{"compound": "orthorhombic Ba₄TiRuO₈", "space_group": "Cmmm", "system": "-0.5% axial strain in the [010] direction", "method": "PBEsol", "magnetization M [μB/atom]": 0.1}